formula; symmetry; system; functional; remark; result
AuIn3SnSb; Pmm2; -; r²SCAN; doubtful; lattice parameter c 7.391 Å
Cu2ZnSnS4; I-42m; Re substituting for Cu, 1 in 8; r²SCAN; -; "cell parameter a 5.456 Å; lattice parameter c 10.88 Å; doped-site bond distance d_avg, averaged over the 4 nearest neighbours 2.261 Å; lattice volume change on a per-atom basis 2.138 %"
BiSF; Pnma; Sb_{Bi} center, on 1 of 8 sublattice sites; r2SCAN+D3(BJ); -; "cell parameter a 6.717 Å; b-axis length 3.912 Å; lattice parameter c 8.556 Å; doped-site bond distance d_avg, averaged over the 6 nearest neighbours 2.637 Å; lattice volume change on a per-atom basis 0.139 %"
Au8Ag3In2; Cmmm; -; LDA; -; average DOS within approximately ±0.4 eV of the Fermi level 0.309 states/eV per atom
Hf3NbAl8; R3m; neutral V_{Al} center (site 2 of 4), simulation box of 48 atoms; r²SCAN; -; "mean outward NN displacement Δr around the defect -0.154 Å; displacement d_max of the most displaced host atom 0.177 Å"
Sr4N2HBr; R-3m; S substituting for N, 1 in 8; optPBE-vdW; doubtful: the moment doesn't fit the electron count, so bands are partly filled on this k-mesh; "total spin moment per cell 0.524 μB; largest atomic spin magnetic moment 0.021 μB"
TaW3S5Se3; Cm; neutral S_{Se} center (site 1 of 3), 24-atom supercell, elemental reference states; r2SCAN+SOC; doubtful: it includes the strain energy of another functional's geometry; defect formation enthalpy ΔHf -0.47 eV
SnSiGe2; P1; -; r²SCAN; -; "cell parameter a 4.114 Å; b-axis length 7.160 Å; lattice parameter c 13.63 Å"
SrPdIn4; P21/m; Y_{Sr} center, on 1 of 4 sublattice sites; PET-OMat-S (machine-learned potential); -; substitution energy E_sub 0.07 eV
Mg4PdAu2; -; (0001)-oriented film, thickness: approx. 15 Å, indexing: ordered cell, substitution: Al for outermost Mg; LDA; -; average DOS within approximately ±0.2 eV of the Fermi level 0.306 states/eV per atom
platinum ditelluride; P-3m1; Ti_{Pt} center, 25% Ti doping; r²SCAN; -; "cell parameter a 3.930 Å; lattice parameter c 6.374 Å; doped-site bond distance d_avg, averaged over the 6 nearest neighbours 2.791 Å; lattice volume change on a per-atom basis 9.722 %"
(100) URh2Ge2 surface; P4/nmm; 6.2 Å thick film; r²SCAN; "not the ground state; doubtful: the cell's symmetry or starting geometry may have kept it from a lower structure"; magnetization M 0.39 μ_B/atom
(110) YSc2Pd3 surface; P4/mmm; 4.7 Å thick film; HSEsol; -; electron work function 3.22 eV
SrCa3Zn2; P4/mmm; -; HSE06; doubtful: it includes the strain energy of another functional's geometry; formation energy from the elements -0.11 eV atom⁻¹
Ta2W3Mo4; P-3m1; vanadium dopant on a Mo site (next to 1 Mo, 3 Ta and 4 W), on 1 of 16 sublattice sites; PET-OMat-S (machine-learned potential); -; substitution energy E_sub 0.00 eV
(11-20) BiGaO3 surface; R-3; 5.2 Å thick film; HISS; -; computed band gap 5.03 eV
CdZnS2; P-4m2; neutral V_{Cd} center, simulation box of 32 atoms; r²SCAN; -; "mean outward NN displacement Δr around the defect -0.111 Å; displacement d_max of the most displaced host atom 0.131 Å"
(001) V3Zn2N surface; P4132; 4.9 Å thick film; HISS; -; computed band gap 0.00 eV
HfWTi2O8; Cmmm; neutral Ti vacancy, 24-atom cell; r²SCAN; -; "mean outward NN displacement Δr around the defect 0.178 Å; displacement d_max of the most displaced host atom 0.260 Å"
Pt4NiAl4Co; Amm2; -; PBEsol; -; computed band gap 0.00 eV
Ir13AuRh2; Cm; close pair; HSEsol; -; average DOS within approximately ±0.4 eV of the Fermi level 0.690 states/eV per atom
(100) Hf2CN surface; P4/nmm; 8.0 Å thick film; HSE03+SOC; doubtful: it includes the strain energy of another functional's geometry; surface formation energy 3.48 J/m2
(100) orthorhombic bismuth manganite surface; -; 8.4 Å thick film; r²SCAN; -; magnetization M 0.80 μ_B/atom
Mg2TaN3; C2/m; -; HISS+SOC; -; average electron effective mass 0.40 mₑ